Ta2Mo2S7Te (space group P3m1), -1% uniaxial strain along [1-100] by rev-vdW-DF2 => D(E) averaged from about 0.4 eV below to about 0.4 eV above E_F 0.375 states/eV per atom, strain energy per atom 1.104 meV per atom, stress along the uniaxial loading direction (positive for tension) -1.760 GPa
Sc₅GeSeS₄ (space group C2/m) by HSE06 => D(E) averaged from about 0.4 eV below to about 0.4 eV above E_F 0.177 states/eV per atom
Ca2Ag2ZnNi7 (space group Pm) by HSE06 => D(E) averaged from about 0.4 eV below to about 0.4 eV above E_F 0.560 states/eV per atom
HfTi₂Te₆ (space group P3̄1m), P3̄1m ordering, 33% unlike pairs by r2SCAN+D3(BJ) => D(E) averaged from about 0.4 eV below to about 0.4 eV above E_F 0.415 states/eV per atom, energy relative to the P3̄1m ordering with 67% unlike pairs -0.486 meV per atom
ZrTi₃Co₂Ni₂Ge₄ (space group Pm) by HSE06 => D(E) averaged from about 0.4 eV below to about 0.4 eV above E_F 0.443 states/eV per atom
Ba2NiSi3 (space group P-62m) by PBEsol => D(E) averaged from about 0.4 eV below to about 0.4 eV above E_F 0.386 states/eV per atom
Cu₂HgPbS₃Se (space group Cm) by r²SCAN => D(E) averaged from about 0.4 eV below to about 0.4 eV above E_F 0.340 states/eV per atom
HfNiGe (space group P2₁/m) by PBEsol (remark: doubtful: the average over energy may be far from the value at the Fermi level itself, and can even change the other way) => D(E) averaged from about 0.4 eV below to about 0.4 eV above E_F 0.372 states/eV per atom
VSn₄ (space group I4̄2m) by rMS-RPBEl => D(E) averaged from about 0.4 eV below to about 0.4 eV above E_F 0.456 states/eV per atom
Ta2VSnSe8 (space group P3m1) by BEEF-vdW => D(E) averaged from about 0.4 eV below to about 0.4 eV above E_F 0.485 states/eV per atom, spin polarisation in the vicinity of the Fermi level 33.53 %, highest spin moment of any atom 1.308 μ_B
VSn₂PtS₈ (space group P2/m) by vdW-DF2 => D(E) averaged from about 0.4 eV below to about 0.4 eV above E_F 0.308 states/eV per atom, spin polarisation in the vicinity of the Fermi level 57.80 %, highest spin moment of any atom 1.321 μ_B
HfTiPd₂Ni₂Al₂ (space group Pmn2₁), ε_biax = +1% in the (001) plane by r²SCAN => D(E) averaged from about 0.4 eV below to about 0.4 eV above E_F 0.645 states/eV per atom, strain energy per atom 1.181 meV per atom, mean in-plane normal stress in the tension-positive convention 1.633 GPa
CuBi₂S₄ (space group C2/m) by r²SCAN => D(E) averaged from about 0.4 eV below to about 0.4 eV above E_F 0.436 states/eV per atom
Ti5NbCu6 (space group Immm), on the lattice of Ti5NbIr6 by PBEsol => D(E) averaged from about 0.4 eV below to about 0.4 eV above E_F 1.099 states/eV per atom
HT-TiPtGe, ε_biax = -2.25% in the (001) plane by BLYP (remark: doubtful: the average over energy may be far from the value at the Fermi level itself, and can even change the other way) => D(E) averaged from about 0.4 eV below to about 0.4 eV above E_F 0.473 states/eV per atom
TiNbCu4Al2 (space group P4/mmm), -1% biaxial strain in the (001) plane by PBEsol => D(E) averaged from about 0.4 eV below to about 0.4 eV above E_F 0.590 states/eV per atom, spin polarisation in the vicinity of the Fermi level 0.42 %, highest spin moment of any atom 0.385 μ_B, mean in-plane normal stress in the tension-positive convention -1.521 GPa
Fe2GaC (space group P-6m2) by PBEsol => D(E) averaged from about 0.4 eV below to about 0.4 eV above E_F 0.678 states/eV per atom, shear modulus (VRH average) 77.11 GPa, E_VRH 205.7 GPa, single-crystal elastic constant C11 296.6 GPa, single-crystal elastic constant C12 163.6 GPa, single-crystal elastic constant C13 152.0 GPa
TiB₁₂ (space group Fm3̄m) by PBEsol => D(E) averaged from about 0.4 eV below to about 0.4 eV above E_F 0.141 states/eV per atom, shear modulus (VRH average) 181.6 GPa, E_VRH 431.9 GPa, single-crystal elastic constant C11 384.8 GPa, single-crystal elastic constant C12 155.2 GPa, single-crystal elastic constant C44 246.9 GPa
CrCo₁₂Sn₃ (space group P4/mmm) by PBEsol (remark: doubtful) => D(E) averaged from about 0.4 eV below to about 0.4 eV above E_F 1.457 states/eV per atom, spin polarisation in the vicinity of the Fermi level -55.98 %, highest spin moment of any atom 1.186 μ_B
FePdSe₄ (space group P2₁/c) by HISS => D(E) averaged from about 0.4 eV below to about 0.4 eV above E_F 0.349 states/eV per atom
VTi2Si3C6 (space group P3m1), +1% uniaxial strain along [11-20] by r²SCAN => D(E) averaged from about 0.4 eV below to about 0.4 eV above E_F 0.279 states/eV per atom, strain energy per atom 1.077 meV per atom, stress along the uniaxial loading direction (positive for tension) 3.090 GPa
NaLaNiCuAs2 (space group P-6m2), -0.8% biaxial strain in the (0001) plane by r2SCAN-L => D(E) averaged from about 0.4 eV below to about 0.4 eV above E_F 0.510 states/eV per atom
V₂Ta₃Nb₂C₇ (space group R3m), uniaxially strained by +2.4% along [0001] by LDA => D(E) averaged from about 0.4 eV below to about 0.4 eV above E_F 0.419 states/eV per atom
Y₆As₂Sb₃Bi (space group C2/m), ε_biax = -0.5% in the (001) plane by PBEsol => D(E) averaged from about 0.4 eV below to about 0.4 eV above E_F 0.167 states/eV per atom, strain energy per atom 0.554 meV per atom, mean in-plane normal stress in the tension-positive convention -0.610 GPa